Compound  Symmetry  System  Functional  Remark  Electron affinity [eV]
(110)-oriented TiGe2O6 surface  C2/c, No. 15  terminated by O over O and Ti, from the bulk band edges  r2SCAN  -  4.18
(102)-oriented chalcopyrite AgInSe2 surface  I-42d, No. 122  terminated by AgInSe2 over AgInSe2, from the bulk band edges  HSE06  -  5.04
(-112)-oriented BaC2O4 surface  P-1, No. 2  terminated by 2 O (out of BaO2) over Ba (out of BaO2) and O, from the bulk band edges  r2SCAN  -  3.31
AgCd2AlO4  I-42m  (101) surface, ending in half a plane of Ag over O, from the bulk band edges  HSE06  -  5.23
WMoO6  Amm2  (100) surface, ending in half a plane of O over MoO2, from the bulk band edges  r2SCAN  -  5.92
(001)-oriented double perovskite Ca3TeO6 surface  -  terminated by O over Ca, from the bulk band edges  HSE06  -  0.73
(001)-oriented Ba(AsF6)2 surface  P1, No. 1  terminated by F over F, F and As, from the bulk band edges  HSE06  -  4.39
(110)-oriented BiInO3 surface  C2/c, No. 15  terminated by half a plane of In over O, from the bulk band edges  r2SCAN  -  2.55
(100)-oriented ordered Hg0.5Zn0.5Te surface  Pmc21, No. 26  terminated by ZnTe over HgTe, from the bulk band edges  HSE06  -  4.33
(100)-oriented cristobalite-type BPO4 surface  -  terminated by half a plane of O over O, from the bulk band edges  r2SCAN  -  2.51
(100)-oriented ordered Cd0.5Zn0.5SiAs2 surface  I-4, No. 82  terminated by As over As and CdZnSi2, from the bulk band edges  r2SCAN  -  3.83
Sr9Sn3O2  P-3m1  (01-12) surface, ending in half a plane of Sr over Sr3Sn3O2, from the bulk band edges  HSE06  -  1.69
mangangordonite (MnAl2(PO4)2(OH)2·8H2O)  -  (10-3)-oriented surface, terminated by 2 O over O2H6, from the bulk band edges  HSE06  -  1.61
(110)-oriented Cu2GaBSe4 surface  I-4, No. 82  terminated by Se over CuGa, from the bulk band edges  r2SCAN  -  3.76
(111)-oriented Ni3O4 surface  Cmmm, No. 65  terminated by O over O and 2 Ni, from the bulk band edges  r²SCAN+U  -  5.79
(001)-oriented NaNdO2 surface  I41/amd, No. 141  terminated by O over NaNd, from the bulk band edges  HSE06  4f levels left out  0.05